Calculated properties

formula  symmetry  functional  remark  highest-frequency Γ mode without LO–TO splitting [1/cm]
Mn$_{3}$Ta$_{5}$  P4/mmm, tetragonal  MACE-MPA-0 (machine-learned potential)  without LO-TO splitting  250
Al$_{4}$Co$_{3}$Pt  Pmmm, orthorhombic  DFT (PBEsol)  without LO-TO splitting  382